Calculated properties

According to r2SCAN meta-GGA, the B2 MnV (111) surface has a surface energy σ of 2.60 J/m2. According to r2SCAN meta-GGA, BaAs2P (space group C2/m) has an electronic dielectric permittivity ε_el (r2SCAN meta-GGA) of 10.02.